Simulation summary

| crystal | space group | functional | remark | energy of mixing ΔE$_{mix}$ (reference states: Cs$_2$SrSn$_2$Se$_4$ and Cs$_2$SrGe$_2$Se$_4$, both in space group C2/m) [meV per atom] |
|---|---|---|---|---|
| Cs2SrSnGeSe4 | Cm | HSE06 | doubtful: it includes the strain energy of another functional's geometry | -3.569 |